| crystal | symmetry | case | method | remark | result |
|---|---|---|---|---|---|
| Ga2Ir | P-62m | - | BEEF-vdW | - | density of states N(E) averaged over approximately E_F ± 0.4 eV 0.323 states/eV per atom |
| BaIr | P63/mmc | - | DFT (PBEsol) | - | density of states N(E) averaged over approximately E_F ± 0.4 eV 1.198 states/eV per atom |
| AlC3Nb4 MAX phase | - | lithium incorporated on the niobium sublattice (3-fold site), doped with 4.17% lithium | BLYP | - | density of states N(E) averaged over approximately E_F ± 0.4 eV 0.299 states/eV per atom |
| ZrSc7Si | Fmm2 | - | r2SCAN meta-GGA | - | density of states N(E) averaged over approximately E_F ± 0.4 eV 1.387 states/eV per atom; ΔE_mix vs. I4/mmm Sc8Si and I4/mmm Zr8Si -1.068 meV per atom |
| SiTa2 | I4/mcm | aluminum incorporated on the tantalum sublattice, substituted fraction x = 1/16 | DFT (PBEsol) | - | density of states N(E) averaged over approximately E_F ± 0.4 eV 0.558 states/eV per atom |
| rhombohedral Bi | - | substitutional aluminum, substituted fraction x = 1/32 | HSE06 hybrid DFT | doubtful | density of states N(E) averaged over approximately E_F ± 0.4 eV 0.189 states/eV per atom |
| AuBi2Pt | R-3m | neutral bismuth monovacancy, 28 atoms per supercell | MS1 | - | density of states N(E) averaged over approximately E_F ± 0.4 eV 0.486 states/eV per atom |
| Sb2SnZr5 | C2/c | indium incorporated on the tin sublattice, substituted fraction x = 1/4 | r2SCAN meta-GGA | - | density of states N(E) averaged over approximately E_F ± 0.4 eV 0.714 states/eV per atom |
| NbW3S5Te3 | P3m1 | neutral W-on-Te antisite (site 1 of 3), 36-atom cell | r2SCAN+rVV10 | - | density of states N(E) averaged over approximately E_F ± 0.4 eV 0.380 states/eV per atom |
| Ge6Ni7Zr4 | Im-3m | neutral zirconium on the nickel site (4-fold site), 34 atoms per supercell | r2SCAN meta-GGA | - | density of states N(E) averaged over approximately E_F ± 0.4 eV 0.708 states/eV per atom |
| L10 FePt | P4/mmm | Zn substituting for Fe, 25% Zn | DFT (PBEsol) | - | density of states N(E) averaged over approximately E_F ± 0.4 eV 0.802 states/eV per atom; spin polarization around the Fermi energy -49.93 %; net spin magnetic moment per cell 10.2 μB; maximum local spin moment 3.071 μB |
| TaNbW2S8 | P-6m2 | - | HSE06+D3(BJ) | - | density of states N(E) averaged over approximately E_F ± 0.4 eV 0.299 states/eV per atom |